Q: What does r²SCAN give for the (11-20) face of Co4PtNi2 (space group R3m, no. 160) (3.8 Å film)?
A: The surface formation energy is 2.25 J m⁻².

Task: estimate the PBEsol+DMFT result for ZnV2O4 (space group R3m, no. 160).
Answer: long-time d-shell moment in the paramagnet (maximum over sites) 1.934 Bohr magnetons and highest instantaneous on-site magnetic moment of the d electrons 2.144 Bohr magnetons